Hf4ZrSe10 (C2/m), sheet, 1 layer | vdW-DF-C09 (remark: doubtful: it includes the strain energy of another functional's geometry) | energy of formation -1.29 eV/atom